Calculated properties

compound & space group & system & functional & remark & result \\
\hline
monoclinic ordered In$_{0.125}$Ga$_{0.125}$Al$_{0.75}$As & Cm, monoclinic & - & r²SCAN & - & hole mass (harmonic mean over directions) 0.278 m_e \\
monoclinic ZnGa$_2$SeTe$_3$ & C2, monoclinic & - & HSE & - & volume 29 Å³/atom \\
SnNi5 & P-62m & - & HSE & doubtful: the cell isn't fully relaxed & net magnetic moment 0.5 μB/atom \\
Rb2TeCl4I2 & I4/m & - & PET-OMat-S (machine-learned potential) & - & shear modulus (Hill average) 3.24 GPa; Young's modulus (Hill average) 8.12 GPa; elastic constant C11 9.45 GPa; elastic constant C12 1.97 GPa; elastic constant C13 4.07 GPa; elastic constant C33 11.46 GPa \\
Y2Co6Al3B & P-6m2 & - & GGA-PBEsol & doubtful & net magnetic moment 0.1 μB/atom \\
ScHf3C2O2 & P3m1 & - & WC & doubtful: it includes the strain energy of another functional's geometry & formation energy -1.8 eV/atom \\
LiScTaCoCu2Al3 & Pm & -0.8% biaxial strain in the (001) plane & GGA-PBEsol & - & volume 15 Å³/atom \\
Rb2CaMgSb2 & P21/m & - & r²SCAN & - & theoretical band gap 1.7 eV \\